According to r2SCAN+rVV10, RbTl2I3 (space group I4/mmm) has a band centre from the valence band top (filled shells, I 5p) of -1.43 eV.
According to r2SCAN+rVV10, RbLiTlBi (space group R3m) has a mean Bader charge (Rb) of 0.73 e, a mean Bader charge (Li) of 0.86 e, a mean Bader charge (Tl) of -0.20 e and a mean Bader charge (Bi) of -1.39 e.
According to r²SCAN, FeCoIr2 (space group P4/mmm) has a nearest neighbours (Co–Ir) of 2.61 Å and a nearest neighbours (Fe–Ir) of 2.61 Å.
At the r²SCAN level, ScRhAl2 (space group Cmcm) shows a reflectance (450 nm) of 47 %, a reflectance (550 nm) of 50 %, a reflectance (633 nm) of 57 % and a reflectance (650 nm) of 58 %.